Simulation summary

crystal & system & functional & remark & result \\
\hline
bulk BAs (F-43m) in which Zn substitutes for 3.12% of the B (N_Zn = 1.1×10²¹ cm⁻³) & periodic array of neutral dopants, at the undoped r2SCAN lattice, no spin-orbit coupling & HSE06 on r2SCAN geometries & this method missed its lab check & conductivity effective mass of the undoped host with the same number of holes in the rigid-band model 0.352 m0; bare plasma energy for the same number of holes in the rigid bands of the undoped host 2.11 eV \\
fluorine-doped cubic SrTiO3 (space group Pm-3m), 2.08% O-site substitution, 1.0×10²¹ cm⁻³ & periodic array of neutral dopants, at the undoped r2SCAN lattice, no spin-orbit coupling & HSE06 on r2SCAN geometries & this method missed its lab check; forms that distort the whole host were lower & electron effective mass from the plasma frequency (undoped host, rigid bands, same n) 0.692 m0; unscreened plasma energy of the undoped host in the rigid-band approximation at the same electron concentration 1.45 eV \\
Al-site-doped AlAs (F-43m) with 6.8×10²⁰ Be atoms per cm³ (3.12% of that sublattice) & periodic array of neutral dopants, at the undoped r2SCAN lattice, no spin-orbit coupling & HSE06 on r2SCAN geometries & this method missed its lab check & conductivity effective mass of the undoped host with the same number of holes in the rigid-band model 0.531 m0; bare plasma energy for the same number of holes in the rigid bands of the undoped host 1.33 eV \\
Al-site-doped AlP (F-43m) with 7.6×10²⁰ Ge atoms per cm³ (3.12% of that sublattice) & periodic array of neutral dopants, at the undoped r2SCAN lattice, no spin-orbit coupling & TASK on r2SCAN geometries & the same calculation in HSE06 missed its lab check; dopant states pin the Fermi level, so the carrier count is an estimate & electron effective mass from the plasma frequency (undoped host, rigid bands, same n) 0.339 m0; unscreened plasma energy of the undoped host in the rigid-band approximation at the same electron concentration 0.725 eV \\
Sb-site-doped AlSb (F-43m) with 2.7×10²⁰ Si atoms per cm³ (1.56% of that sublattice) & periodic array of neutral dopants, at the undoped r2SCAN+rVV10 lattice, no spin-orbit coupling & TASK on r2SCAN geometries & the same calculation in HSE06 missed its lab check & conductivity effective mass of the undoped host with the same number of holes in the rigid-band model 0.394 m0; bare plasma energy for the same number of holes in the rigid bands of the undoped host 0.967 eV \\
bulk BAs (F-43m) in which Ge substitutes for 6.25% of the B (N_Ge = 2.3×10²¹ cm⁻³) & periodic array of neutral dopants, at the undoped r2SCAN lattice, no spin-orbit coupling & TASK on r2SCAN geometries & the same calculation in HSE06 missed its lab check & electron effective mass from the plasma frequency (undoped host, rigid bands, same n) 0.388 m0; unscreened plasma energy of the undoped host in the rigid-band approximation at the same electron concentration 2.85 eV \\
BAs (F-43m) with Be on 6.25% of the B sites (2.3×10²¹ cm⁻³) & periodic array of neutral dopants, at the undoped r2SCAN lattice, no spin-orbit coupling & r2SCAN meta-GGA & the same calculation in HSE06 missed its lab check & conductivity effective mass of the undoped host with the same number of holes in the rigid-band model 0.379 m0; bare plasma energy for the same number of holes in the rigid bands of the undoped host 2.88 eV \\